compound  symmetry  functional  volume [Å³/atom]
TiAlAs (titanium aluminum arsenide)  Fdd2  PBE  16.0
Zr2TaTiSi8 (zirconium tantalum titanium silicide)  Cm  MACE-MPA-0 (machine-learned potential)  15.6